Computed values

SevenNet-0 (machine-learned potential) run on monoclinic Pb2Sn2HgS5 in Cm, #8, Cm site ordering, fraction of unlike pairs = 38% finished: heat of formation = -0.4 eV per atom
LDA run on tetragonal Mn4PtPd2Ni3 in P4mm, #99 finished: electronic DOS in a window of about ±0.2 eV centered on the Fermi energy = 1.000 states/eV per atom, spin polarisation in the vicinity of the Fermi level = -2.01 %, largest single-site spin moment (m_max) = 3.516 μ_B
HSE12 run on trigonal SrHfSb2O8 in P-3, #147, at the lattice parameters of SrHfP2O8 finished: E_onset (α = 10 μm⁻¹) = 5.393 eV, optical reflectivity at a wavelength of 589 nm = 10.47 %, n(589 nm) = 1.957, k at 589 nm = 0.000, n(193 nm) = 2.372, k at 193 nm = 0.583
r2SCAN+rVV10 run on rhombohedral Sc4RhNi2Zn in R-3m, #166 finished: heat of formation = -0.6 eV per atom